DFT results

r2SCAN-D4//ωB97X-D3(BJ) gives the gas-phase dissociative ionization e⁻ + Zr(NEt2) → Zr + NEt2⁺ (rearranged) + 2 e⁻ (remark: not checked against measurements; a ground state's spin is unsure; an atom's spin-orbit lowering may be too small) a thermochemical threshold energy at 0 K of 8.62 eV.
rev-vdW-DF2 gives CpH(ads) on Ir(111) a zero-point energy change on adsorption of 0.05 eV, a net Bader charge on the adsorbate of -0.12 e, a work function change on adsorption (one adsorbate per 1.03 nm²) of -0.92 eV and a highest harmonic wavenumber of the adsorbate of 3081 cm-1.
HSE06 + Boltzmann transport with a constant relaxation time gives YRh2Si (P63/mmc) (r2SCAN structure) (remark: the same calculation in r2SCAN missed its lab check on Hall coefficients for a constant mean free path; a component's sign depends on the scattering that is assumed; so anisotropic that a polycrystal's value can lie far from the mean) an ordinary weak-field Hall coefficient at 295 K (negative if electron-like) (field along a) of 4.59 ×10⁻¹⁰ m³/C, an ordinary weak-field Hall coefficient at 295 K (negative if electron-like) (field along c) of 25.3 ×10⁻¹⁰ m³/C and an ordinary weak-field Hall coefficient at 295 K (negative if electron-like) (averaged over directions) of 11.5 ×10⁻¹⁰ m³/C.
rev-vdW-DF2 predicts that an adlayer of atomic Br on W(110) (1.14 nm² cell) has a work function (8.8 per nm²) of 4.74 eV, a mean Bader charge per adsorbate (8.8 per nm²) of -0.45 e, a work function (10.5 per nm²) of 4.94 eV and a mean Bader charge per adsorbate (10.5 per nm²) of -0.42 e.